SnGeSe2 [P21/m] / r²SCAN+rVV10 / hole density of states mass: 0.96 m_e / effective density of valence states at 300 K: 2.4e+19 per cm³ / distance to the next valence band: 0.33 eV
orthorhombic ruthenium boride RuB [Immm] / r²SCAN / states at the Fermi level per eV per atom of its element (Ru 4d): 0.50 / states at the Fermi level per eV per atom of its element (B 2p): 0.049